First-principles data

CHCHCHC* → CCHCHC* + H* on Ru(10-11)
functional: rev-vdW-DF2
remark: not checked against measurements
reaction energy with each species adsorbed separately: -0.44 eV

reaction 3 Ir(acac)3(g) + 5/2 Si2H6(g) → Ir3Si5(s) + 9/2 CH3CHCH2(g) + 9 CH2CO(g) + 9/2 C2H4(g) + 9/2 CO2(g) + 15/2 H2(g), acac: acetylacetonate
functional: RPBE//rev-vdW-DF2
remark: this method missed its lab check, putting depositions too far uphill
electronic contribution to the reaction energy: 3.45 eV
reaction Gibbs energy at 200 °C with all gaseous species at partial pressures of 1 bar: -16.62 eV
reaction Gibbs energy at 300 °C with all gaseous species at partial pressures of 1 bar: -20.35 eV
reaction Gibbs energy at 400 °C with all gaseous species at partial pressures of 1 bar: -24.06 eV

gas-phase dissociative electron attachment e⁻ + TiCl3(OSiMe3) → TiCl3⁻ + OSiMe3
functional: PBE0-D3(BJ)//ωB97X-D3(BJ)
remark: not checked against measurements
0 K thermochemical threshold energy: 2.65 eV

HfO2 on InP(001) (In-term.), O atom (bonded to 3 Hf at 2.10 to 2.12 Å; 5.2 Å into the amorphous HfO2 from the interface) in a stack
functional: hybrid DFT (HSE06)
remark: one small model of the interface
net charge on O from ground-state IAO population analysis: -0.79 e

Rh2/(OH + H)/Si(100)-(2×1) (one pair on each dimer, all OH on the same side of the row), lowest-energy configuration found, surface reaction allowed
functional: r²SCAN+rVV10
remark: an atom lies within the surface; it reacts with the surface, and a lower structure may well be missing
shortest Rh-Rh bond length in the cluster: 3.20 Å
distance to the nearest surface Si atom: 2.24 Å
Q_Bader of the cluster: -1.67 e
sum of the Hirshfeld spin moments of the cluster atoms: 0.0 μB
E_adh, frozen free-cluster reference (positive = bound): 9.14 eV

gas-phase ion-pair formation e⁻ + Ti(NMe2)2(OH)2 → Ti(NMe2)(OH)2⁺ + NMe2⁻ + e⁻
functional: PBE0-D3(BJ)//ωB97X-D3(BJ)
remark: not checked against measurements
0 K thermochemical threshold energy: 9.09 eV

incoming N atom adsorbed on Rh(111) with 9.9 O per nm² already on the surface, lateral cell area: 1.01 nm²
functional: RPBE//rev-vdW-DF2
remark: the same calculation in rev-vdW-DF2 missed its lab check on clean surfaces; the layer rearranges into a higher form than its reference, and a lower one may exist; the search may have missed a lower arrangement of the layer
energy of formation from NH3(g) and H2(g): 2.38 eV
change in adsorbate binding energy from the clean surface (positive = weakened, negative = strengthened): 1.61 eV

amorphous In-Ga-Zn oxide (In:Ga:Zn = 2:1:2), In atom (with a share of the trapped electrons; neighbours O at 2.14, 2.28 and 2.50 Å; nearest metal Zn at 2.94 Å; 2.51 Å from the defect) at an O vacancy holding one H (charge -1; as H on metal; the missing O was bonded to 1 In, 1 Ga and 1 Zn; nearest metals Ga at 1.8 Å, Zn at 2.0 Å, In at 2.5 Å, Zn at 3.0 Å and Zn at 3.3 Å)
functional: DFT (r2SCAN)
remark: not checked against measurements; a learned potential made the glass; it may ionize in a larger cell; metals trap two of the electrons, and in HSE06 such forms are almost never as stable as charge +1; includes a lasting rearrangement of the glass; without the cell's charged background, about 0.2 eV higher per unit of positive charge; with the core hole its sign may differ
initial-state chemical shift of the In 1s binding energy from its mean in the defect-free film: 0.20 eV
In 1s binding energy shift without final-state effects, relative to the same atom in the absence of the defect: 0.46 eV

NH4⁺-assisted Ga–O cleavage by aqueous HF2⁻ in the Ga(OH)2(H2O)-OGa(OH)2(H2O) model of Ga2O3, route starting with metal binding of the new group, in 1 M pre-associated etchant with 3 extra explicit solvent waters
functional: ωB97M-V/SMD//B3LYP-D4
remark: this method missed its lab check; includes the metal's uptake of water; the metal may hold too few waters; forms with a further bridge, which can be much lower, were left out
ΔG(separated reactants → product complex) at 25 °C: -22.5 kJ mol⁻¹

pristine Mo(110), Cl atom (bonded to Mo, and to 3 Mo of the surface) of intact adsorbed MoO2Cl2, surface concentration Γ = 0.89 nm⁻²
functional: RPBE ΔSCF on r²SCAN+rVV10 geometries
remark: its lab check passed, but had no case like this; partly dissociated, with a bond stretched by over 18%; at best metastable, as a reacted form is lower
Fermi-referenced Cl 2p3/2 XPS binding energy calibrated to a single measured peak: 199.51 eV

silanol-terminated SiO2 (α-cristobalite, (101) face) with 4.9 single ≡Si–OH sites per nm², O atom (in C9H24HfN3O3; bonded to H and O) of the adsorbed product of the step O-Hf(NEtMe)3* + O3 → O-Hf(NEtMe)2(NMeCHMe-OOOH)* (earlier: Hf(NEtMe)4 binds at O-H and loses NEtMe as HNEtMe), surface concentration Γ = 0.61 nm⁻²
functional: r²SCAN ΔSCF on r²SCAN+rVV10 geometries
remark: its lab check passed, but had no case like this; the product may have lower forms
initial-state O 1s chemical shift referenced to the substrate signal: 2.08 eV

an adlayer of SiCl on Si-terminated tetragonal WSi2(112), 1.24 nm² cell
functional: rev-vdW-DF2
remark: the surface itself rearranges
work function at a coverage of 6.4 per nm²: 5.47 eV
average QTAIM (Bader) charge per adsorbate at 6.4 nm⁻²: -0.07 e
work function at a coverage of 10.5 per nm²: 5.68 eV
average QTAIM (Bader) charge per adsorbate at 10.5 nm⁻²: -0.01 e

a-InGaZnO4 obtained at a quenching rate of 270 K ps⁻¹, O atom (bonded to 2 Ga; 3.09 Å from the defect) at an O vacancy (charge +2; the missing O was bonded to 2 In and 1 Zn; nearest metals Zn at 2.0 Å, In at 2.0 Å, In at 2.6 Å, Ga at 3.1 Å and Ga at 3.2 Å)
functional: DFT (r2SCAN)
remark: not checked against measurements; a learned potential made the glass; without the cell's charged background, about 0.2 eV higher per unit of positive charge; with the core hole its sign may differ
initial-state chemical shift of the O 1s binding energy from its mean in the defect-free film: -0.01 eV
O 1s binding energy shift without final-state effects, relative to the same atom in the absence of the defect: 0.27 eV

RuSc2Si2 (C2/m), r2SCAN-relaxed structure, b < c < a
functional: DFT-PBEsol
resistivity scaling figure of merit ρλ (constant-λ approximation, from orientation-averaged σ): 26.7 ×10⁻¹⁶ Ω m²

wurtzite AlN (P63mc), Cl dopant on a N site, charge -1, spin 1/2, about Cs symmetry, nucleus: Al with 4 N at 1.87 to 1.90 Å, 5.22 Å from the atom with the most spin, mean of 2 alike
functional: hybrid DFT (HSE06)
remark: the isotropic part lacks core polarization
²⁷Al Fermi contact coupling A_iso: 11.1 MHz
axial part b of the aluminum-27 hyperfine interaction (A∥ = A_iso + 2b): 0.48 MHz

a free-standing (100) film of 6 cation layers cut from monoclinic (P21/c) HfO2, with 1 × (O replaced by 2 Cl) on each face per 27 Å² cell
functional: r²SCAN+rVV10
remark: not checked against measurements
expansion (+) or contraction (−) of the 1–2 cation layer spacing relative to bulk (numbering starts at the outermost layer, both faces averaged): 4.1 %
expansion (+) or contraction (−) of the 2–3 cation layer spacing relative to bulk (numbering starts at the outermost layer, both faces averaged): -0.1 %
expansion (+) or contraction (−) of the 3–4 cation layer spacing relative to bulk (numbering starts at the outermost layer, both faces averaged): 0.0 %

a 5-layer stack of BN in Ab Ca Ab Bc Cb stacking, sites lettered from the bottom, anions in capitals
functional: HSE06 on r²SCAN+rVV10 geometries
remark: not checked against measurements
change in average atomic-site electrostatic potential from layer 1 to layer 2 (numbered from the bottom up): -87.9 mV
change in average atomic-site electrostatic potential from layer 2 to layer 3 (numbered from the bottom up): 115.0 mV
change in average atomic-site electrostatic potential from layer 3 to layer 4 (numbered from the bottom up): 116.1 mV
change in average atomic-site electrostatic potential from layer 4 to layer 5 (numbered from the bottom up): -18.6 mV

gas-phase dissociative electron attachment e⁻ + Rh(acac)(CO) → Rh(CO) + acac⁻, acac: acetylacetonato
functional: PBE0-D3(BJ)//ωB97X-D3(BJ)
remark: not checked against measurements
0 K thermochemical threshold energy: 0.73 eV

gas-phase reaction Si(CH3)3(NHSi(CH3)3) + SiH3OH → Si(CH3)3(OSiH3) + Si(CH3)3(NH2), second reactant: a molecular model of a lone silanol, in its smallest model; surface modeled: silica
functional: ωB97M-V//ωB97X-D3(BJ)
Eckart tunnelling factor κ at 100 °C for the highest TS: 1
Eckart tunnelling factor κ at 200 °C for the highest TS: 1
Eckart tunnelling factor κ at 300 °C for the highest TS: 1
Eckart tunnelling factor κ at 400 °C for the highest TS: 1

AlTiN2 (I41/amd), interstitial Co, alloy with ordered site occupancies
functional: RPBE on r²SCAN geometries
remark: not checked against measurements
solution energy of Co relative to bulk Co: 5.77 eV

YCI (C2/m), r2SCAN structure, axes b < a < c
functional: LAK + Boltzmann transport with a constant mean free path
remark: not checked against measurements; without dispersion, so weakly bound layers or chains may lie too far apart
transverse orbital magnetoresistance Δρ/ρ at Bλ = 100 T nm (averaged over three axes): 1.7 %
transverse orbital magnetoresistance Δρ/ρ at Bλ = 1000 T nm (averaged over three axes): 56 %
orbital Δρ/ρ (B ∥ I, three-axis average, Bℓ = 100 T nm): 1.1 %
orbital Δρ/ρ (B ∥ I, three-axis average, Bℓ = 1000 T nm): 25 %

Cl substituting for Ni at the NiAl(110)/Si-terminated 3C-SiC(111) coincidence interface, one solute per 1.16 nm² of interface, lattice-matched at 10:14 surface cells with a 10.9° twist, mismatch strain of 1.4% and -0.6% taken up by SiC
functional: RPBE
remark: the same calculation in r2SCAN missed its lab check; an idealized interface, with no sites tried inside the SiC; includes a transfer of charge that parted faces wouldn't have
Δ(2γ_int) per solute atom in the Rice-Wang model, solute on the SiC fracture surface (negative = embrittling): -3.07 eV

bare MgO (100) substrate, C atom (bonded to 2 O, and to O of the surface) of intact adsorbed CO2, surface concentration Γ = 0.71 nm⁻²
functional: r²SCAN ΔSCF on r²SCAN+rVV10 geometries
remark: not checked against measurements; less sure, as electrons probably drifted into a level that the hole pulls down
C 1s binding energy shift relative to C bonded to 2 O in gas-phase CO2: -3.79 eV
C 1s core-level shift minus its initial-state part, relative to C bonded to 2 O in gas-phase CO2: -2.47 eV

amorphous mixed oxide of indium, gallium and zinc in the atomic proportions 1:3:2, Zn atom (bonded to 4 O at 1.90 to 2.00 Å), no defects, quench #1
functional: LAK on r²SCAN geometries
remark: such values missed their lab check; a learned potential made the glass
⁶⁷Zn NQCC (C_Q): -18.1 MHz